Calculated properties

Formula  Space group  Method  Compression modulus [GPa]
Cu4Au4In  Cm  PET-MAD-S 1.6 (machine-learned potential)  114
NaLiPbGeCl6  R3  PET-OMAD-S (machine-learned potential)  14